First-principles data

According to r2SCAN meta-GGA, Mg₂ZnRuO₆ (R3, #146) has a r.m.s. amplitude of thermal vibration of O along the c-axis at T = 298 K of 0.083 Å and a root-mean-square displacement of oxygen perpendicular to the c axis at 298 K of 0.079 Å.
According to r2SCAN + spin-orbit coupling, Co4Ni4Ir (I4/mmm) has a magnetocrystalline anisotropy energy per unit volume of -1.08 MJ/m³ and a magneto-crystalline anisotropy energy E_MCA of -0.084 meV per magnetic atom.
According to r2SCAN meta-GGA, the 193Ir Mössbauer spectrum of Y3NiIr2In3 (P-62m) has a quadrupole splitting ΔEQ of Ir of 4.49 mm/s, an EFG Vzz (Ir) of 29.1 ×10²¹ V/m² and an Ir-site field-gradient asymmetry parameter of 0.00.
At the r2SCAN+rVV10 with HSE06 band edges level, hexagonal ZnS (0001)A [4H polytype] on top of CaF₂ (111) shows a valence band discontinuity ΔEv (positive if higher in ZnS) of 4.33 eV and a conduction band discontinuity ΔEc (positive if higher in ZnS) of -1.72 eV.
At the r2SCAN meta-GGA level, the 197Au Mössbauer spectrum of Cs₂AuBrF₈ (Immm, #71) shows a quadrupole splitting ΔEQ of Au of -1.61 mm/s, an EFG Vzz (Au) of -14.9 ×10²¹ V/m² and an Au-site field-gradient asymmetry parameter of 0.32.
At the r2SCAN meta-GGA level, Na₂UPuN₄ (P2/m, #10) shows an electron effective mass mn* (density of states) of 12 m_0, a conduction band effective density of states Nc at room temperature of 1.1e+21 cm⁻³, a ΔE to next CB (same spin) of 0.01 eV, an energy distance to the bottom of the conduction band of opposite spin of 0.12 eV, a hole mass of 3.6 m_0 and a density-of-states mass md* for holes of 2.9 m_0.
According to r2SCAN+rVV10 with HSE06 band edges, P21/c Bi2O3(10-1) on P-4m2 Ga2AsP(001) [zincblende (100)] has a conduction band discontinuity ΔEc (positive if higher in Bi₂O₃) of -0.51 eV.
At the r2SCAN + spin-orbit coupling level, TiTaCo₂ (P4/mmm, #123) shows a local orbital moment on Ti for spin quantisation along the c axis of 0.001 Bohr magnetons, a local orbital moment on Ta for spin quantisation along the c axis of -0.060 Bohr magnetons, a m_orb(Ti) for M ∥ a of -0.025 Bohr magnetons and a m_orb(Ta) for M ∥ a of -0.076 Bohr magnetons.